DFT results

| crystal | space group | theory | volume [Å³ per atom] |
|---|---|---|---|
| ZnSiCl6 | P-3 | PET-MAD-S 1.6 (machine-learned potential) | 23.0 |